First-principles data

| crystal | symmetry | case | method | remark | result |
|---|---|---|---|---|---|
| Rb₂Cd₂SnTe₄ | C2/m | - | LDA | doubtful | harmonic average of the effective mass of holes over crystal directions 0.615 m0 |
| Si₅GeS₁₂ | C2 | - | r2SCAN | - | mass per unit volume 2.128 g/cc; nearest-neighbor distance averaged over all atoms 2.141 Å; lattice constant a 10.81 Å; cell length c 12.33 Å; β angle of the conventional unit cell 115.8 deg; mean Ge–neighbor distance (4 nearest neighbors) 2.231 Å |
| WNbCSi | Pmm2 | constrained to the WMoCSi lattice | r2SCAN+SOC | - | calculated bandgap 0.00 eV |
| V₅Fe | P4/mmm | - | LDA | - | density of electronic states g(E) within roughly 0.2 eV on either side of the Fermi level 0.927 states/eV per atom |
| MgOsO₄ | Pnc2 | - | PBEsol | without LO-TO splitting | ω_max(Γ) 767 cm-1 |
| AgBiOTe | P4/nmm | sheared by +0.75% between the [001] and [110] axes | HSE06 | - | calculated bandgap 0.58 eV |
| LaIr₂In₂ | I4/mmm | - | r2SCAN | - | (ρλ)_c 12.14 10⁻¹⁶ Ω m² |
| GeTiO4 | C2221 | - | PBEsol | - | ΔEf -2.33 eV per atom |